Simulation summary

compound & symmetry & case & theory & result \\
\hline
AgIn2SbTe2 & I-4m2 & (116) surface, ending in AgIn2SbTe2 over AgIn2SbTe2, from the bulk band edges & r²SCAN+rVV10 & electron affinity 4.80 eV \\
MgMnGe$_2$O$_6$ & C2/c, No. 15 & (001) surface, terminated by 2 O over O & r²SCAN+U & filled surface states above valence top 0.38 eV; tensile surface stress averaged over directions 1.7 N/m \\